DFT results

Crystal; Functional; Remark; Result
AlB₂(0001)/Cu(100) interface, fit 3; r²SCAN+rVV10; -; "work of separation per unit area 3.32 J/m²; shortest film–substrate distance 2.41 Å; V_CPD -0.130 eV"
PaAs(100)/InGaAs₂(001) [zincblende (100)] interface; r²SCAN+rVV10; this method failed a lab check: work of separation; work of separation per unit area 1.69 J/m²